Simulation summary

According to r2SCAN+rVV10, polar orthorhombic (Pca21) ZrO2 with Sr on 9.38% of the cation sites and compensating vacancies on 4.69% of the O sites (stress-free, one quasi-random Zr29Sr3O61 cell, uniform polarization reversal through the tetragonal structure) (remark: not checked against measurements; the tetragonal structure is distorted; the reversed state isn't stable) has a barrier to reach the tetragonal phase of 16.2 meV per formula unit.
At the r2SCAN+rVV10 level, polar orthorhombic ZrO2 (space group Pca2_1) with 12.5% of the cations replaced by Al and 12.5% by Nb (zero stress, single Zr24Al4Nb4O64 SQS, homogeneous polarization switching via the tetragonal phase) (remark: not checked against measurements; the tetragonal structure is distorted; the reversed state isn't stable) shows a barrier to reach the tetragonal phase of 7.0 meV per formula unit.
At the r2SCAN+rVV10 level, polar orthorhombic HfO2 (space group Pca2_1) with 12.5% of the cations replaced by La and 6.25% by Mo (zero stress, single Hf26La4Mo2O64 SQS, homogeneous polarization switching via the tetragonal phase) (remark: not checked against measurements; the tetragonal structure is distorted; the reversed state isn't stable) shows a barrier to reach the tetragonal phase of 23.0 meV per formula unit.
According to r2SCAN+rVV10, polar orthorhombic (space group No. 29) ZrO2 co-substituted with Gd (6.25% of cation sites) and Sc (6.25% of cation sites) plus compensating O-site vacancies (3.12% of O sites) (zero stress, single Zr28Gd2Sc2O62 SQS, homogeneous polarization switching via the tetragonal phase) (remark: not checked against measurements; a more distorted form of the stress-free polar phase is lower; the tetragonal structure is distorted; the reversed state isn't stable) has a barrier to reach the tetragonal phase of 20.4 meV per formula unit.
According to r2SCAN+rVV10, polar orthorhombic (space group No. 29) Hf0.5Zr0.5O2 co-substituted with La (6.25% of cation sites) and Ga (6.25% of cation sites) plus compensating O-site vacancies (3.12% of O sites) (zero stress, single Hf14Zr14La2Ga2O62 SQS, homogeneous polarization switching via the tetragonal phase) (remark: not checked against measurements; the tetragonal structure is distorted; the reversed state isn't stable) has a barrier to reach the tetragonal phase of 25.0 meV per formula unit.
At the HSE06 on r2SCAN+rVV10 geometries level, Ba-doped polar orthorhombic ZrO2 (Pca2₁) with Ba on 3.12% of cation sites and charge-compensating vacancies on 1.56% of O sites ((111) film with εxx = εyy = 0% in the film plane, one Zr31BaO63 SQS supercell, all polar units switched together via the tetragonal phase) (remark: not checked against measurements; the reversed state isn't stable) shows a barrier to reach the tetragonal phase of 33.9 meV per formula unit.
According to HSE06 on r2SCAN+rVV10 geometries, Zn-doped polar orthorhombic ZrO2 (Pca2₁) with Zn on 9.38% of cation sites and charge-compensating vacancies on 4.69% of O sites (zero stress, single Zr29Zn3O61 SQS, homogeneous polarization switching via the tetragonal phase) (remark: not checked against measurements; the reversed state isn't stable) has a barrier to reach the tetragonal phase of 36.7 meV per formula unit.
According to r2SCAN+rVV10, Gd-doped polar orthorhombic Hf0.5Zr0.5O2 (Pca2₁) with Gd on 12.5% of cation sites and charge-compensating vacancies on 3.12% of O sites (zero stress, single Hf14Zr14Gd4O62 SQS, homogeneous polarization switching via the tetragonal phase) (remark: not checked against measurements; the tetragonal structure is distorted; the reversed state isn't stable) has a barrier to reach the tetragonal phase of 24.0 meV per formula unit.
At the HSE06 on r2SCAN+rVV10 geometries level, polar orthorhombic (space group No. 29) ZrO2 co-substituted with La (6.25% of cation sites) and Y (6.25% of cation sites) plus compensating O-site vacancies (3.12% of O sites) (zero stress, single Zr28La2Y2O62 SQS, homogeneous polarization switching via the tetragonal phase) (remark: not checked against measurements; the polar phase is strongly distorted; the tetragonal structure is distorted; the reversed state isn't stable) shows a barrier to reach the tetragonal phase of 11.5 meV per formula unit.
According to r2SCAN+rVV10, polar orthorhombic (Pca21) ZrO2 with Al on 6.25% of the cation sites, Ge on 3.12% of the cation sites and compensating vacancies on 1.56% of the O sites (stress-free, one quasi-random Zr29Al2GeO63 cell, uniform polarization reversal through the tetragonal structure) (remark: not checked against measurements; the polar phase is strongly distorted; the reversed state isn't stable) has a barrier to reach the tetragonal phase of 4.8 meV per formula unit.
At the r2SCAN+rVV10 level, polar orthorhombic (Pca21) Hf0.5Zr0.5O2 with Y on 12.5% of the cation sites, Ge on 6.25% of the cation sites and compensating vacancies on 3.12% of the O sites (stress-free, one quasi-random Hf13Zr13Y4Ge2O62 cell, uniform polarization reversal through the tetragonal structure) (remark: not checked against measurements; the tetragonal structure is distorted; the reversed state isn't stable) shows a barrier to reach the tetragonal phase of 19.8 meV per formula unit.
According to HSE06 on r2SCAN+rVV10 geometries, polar orthorhombic (Pca21) ZrO2 with 6.25% Si on the cation sites, the dopants filling adjacent cation planes in turn, normal to the b axis (no applied stress, Zr30Si2O64 supercell, polarization reversed uniformly by way of the tetragonal phase) (remark: not checked against measurements; the reversed state isn't stable) has a barrier to reach the tetragonal phase of 5.3 meV per formula unit.
According to r2SCAN+rVV10, yttrium-substituted ZrO2 in the ferroelectric o-phase (Pca21) with a cation doping level of 12.5%, a compensating vacancy concentration of 3.12% of O sites and sequential dopant filling of adjacent (001) cation layers (no applied stress, Zr28Y4O62 supercell, polarization reversed uniformly by way of the tetragonal phase) (remark: not checked against measurements; the polar phase is strongly distorted; the reversed state isn't stable) has a barrier to reach the tetragonal phase of 1.9 meV per formula unit.
At the r2SCAN+rVV10 level, polar orthorhombic (space group No. 29) HfO2 co-substituted with Y (12.5% of cation sites) and Si (6.25% of cation sites) plus compensating O-site vacancies (3.12% of O sites) (zero stress, single Hf26Y4Si2O62 SQS, homogeneous polarization switching via the tetragonal phase) (remark: not checked against measurements; the polar phase is strongly distorted; the tetragonal structure is distorted; the reversed state isn't stable) shows a barrier to reach the tetragonal phase of 10.4 meV per formula unit.
According to r2SCAN+rVV10, Yb-doped polar orthorhombic HfO2 (Pca2₁) with Yb on 18.8% of cation sites and charge-compensating vacancies on 4.69% of O sites (zero stress, single Hf26Yb6O61 SQS, homogeneous polarization switching via the tetragonal phase) (remark: not checked against measurements; the polar phase is strongly distorted; a more distorted form of the stress-free polar phase is lower; the tetragonal structure is distorted; the reversed state isn't stable) has a barrier to reach the tetragonal phase of 19.8 meV per formula unit.
At the HSE06 on r2SCAN+rVV10 geometries level, polar orthorhombic (space group No. 29) ZrO2 co-substituted with Y (12.5% of cation sites) and Ti (6.25% of cation sites) plus compensating O-site vacancies (3.12% of O sites) (zero stress, single Zr26Y4Ti2O62 SQS, homogeneous polarization switching via the tetragonal phase) (remark: not checked against measurements; the polar phase is strongly distorted; the tetragonal structure is distorted; the reversed state isn't stable) shows a barrier to reach the tetragonal phase of 24.0 meV per formula unit.
At the HSE06 on r2SCAN+rVV10 geometries level, La-doped polar orthorhombic ZrO2 (Pca2₁) with La on 12.5% of cation sites, compensating vacancies on 3.12% of O sites, and the dopants filling adjacent cation planes normal to b in turn (no applied stress, Zr28La4O62 supercell, polarization reversed uniformly by way of the tetragonal phase) (remark: not checked against measurements; the tetragonal structure is distorted; the reversed state isn't stable) shows a barrier to reach the tetragonal phase of 13.5 meV per formula unit.
At the HSE06 on r2SCAN+rVV10 geometries level, Yb-doped polar orthorhombic ZrO2 (Pca2₁) with Yb on 18.8% of cation sites and charge-compensating vacancies on 4.69% of O sites (zero stress, single Zr26Yb6O61 SQS, homogeneous polarization switching via the tetragonal phase) (remark: not checked against measurements; the polar phase is strongly distorted; the reversed state isn't stable) shows a barrier to reach the tetragonal phase of 3.1 meV per formula unit.
At the r2SCAN+rVV10 level, polar orthorhombic (Pca21) ZrO2 with Co on 9.38% of the cation sites and compensating vacancies on 4.69% of the O sites (stress-free, one quasi-random Zr29Co3O61 cell, uniform polarization reversal through the tetragonal structure) (remark: not checked against measurements; the reversed state isn't stable) shows a barrier to reach the tetragonal phase of 37.2 meV per formula unit.
At the HSE06 on r2SCAN+rVV10 geometries level, polar orthorhombic (Pca21) Hf0.5Zr0.5O2 with Sc on 18.8% of the cation sites and compensating vacancies on 4.69% of the O sites (stress-free, one quasi-random Hf13Zr13Sc6O61 cell, uniform polarization reversal through the tetragonal structure) (remark: not checked against measurements; the polar phase is strongly distorted; a more distorted form of the stress-free polar phase is lower; the tetragonal structure is distorted; the reversed state isn't stable) shows a barrier to reach the tetragonal phase of 12.1 meV per formula unit.
At the HSE06 on r2SCAN+rVV10 geometries level, Sc-doped polar orthorhombic HfO2 (Pca2₁) with Sc on 18.8% of cation sites and charge-compensating vacancies on 4.69% of O sites (zero stress, single Hf26Sc6O61 SQS, homogeneous polarization switching via the tetragonal phase) (remark: not checked against measurements; the polar phase is strongly distorted; a more distorted form of the stress-free polar phase is lower; the tetragonal structure is distorted; the reversed state isn't stable) shows a barrier to reach the tetragonal phase of 13.3 meV per formula unit.
At the r2SCAN+rVV10 level, Bi-doped polar orthorhombic ZrO2 (Pca2₁) with Bi on 18.8% of cation sites and charge-compensating vacancies on 4.69% of O sites (zero stress, single Zr26Bi6O61 SQS, homogeneous polarization switching via the tetragonal phase) (remark: not checked against measurements; a more distorted form of the stress-free polar phase is lower; the tetragonal structure is distorted; the reversed state isn't stable) shows a barrier to reach the tetragonal phase of 27.0 meV per formula unit.
At the r2SCAN+rVV10 level, polar orthorhombic (space group No. 29) ZrO2 co-substituted with Al (12.5% of cation sites) and Ti (6.25% of cation sites) plus compensating O-site vacancies (3.12% of O sites) (zero stress, single Zr26Al4Ti2O62 SQS, homogeneous polarization switching via the tetragonal phase) (remark: not checked against measurements; the tetragonal structure is distorted; the reversed state isn't stable) shows a barrier to reach the tetragonal phase of 10.3 meV per formula unit.
At the r2SCAN+rVV10 level, Sn-doped, O-deficient polar orthorhombic Pca2_1 ZrO2 with Sn on 3.12% of cation sites and uncompensated vacancies on 3.12% of O sites (zero stress, single Zr31SnO62 SQS, homogeneous polarization switching via the tetragonal phase) (remark: not checked against measurements; the reversed state isn't stable) shows a barrier to reach the tetragonal phase of 25.7 meV per formula unit.
At the HSE06 on r2SCAN+rVV10 geometries level, La-doped polar orthorhombic ZrO2 (Pca2₁) with La on 12.5% of cation sites and charge-compensating vacancies on 3.12% of O sites (zero stress, single Zr28La4O62 SQS, homogeneous polarization switching via the tetragonal phase) (remark: not checked against measurements; the polar phase is strongly distorted; the tetragonal structure is distorted; the reversed state isn't stable) shows a barrier to reach the tetragonal phase of 7.9 meV per formula unit.
At the HSE06 on r2SCAN+rVV10 geometries level, polar orthorhombic (space group No. 29) Hf0.5Zr0.5O2 co-substituted with Gd (12.5% of cation sites) and Ti (6.25% of cation sites) plus compensating O-site vacancies (3.12% of O sites) (zero stress, single Hf13Zr13Gd4Ti2O62 SQS, homogeneous polarization switching via the tetragonal phase) (remark: not checked against measurements; the polar phase is strongly distorted; the tetragonal structure is distorted; the reversed state isn't stable) shows a barrier to reach the tetragonal phase of 32.7 meV per formula unit.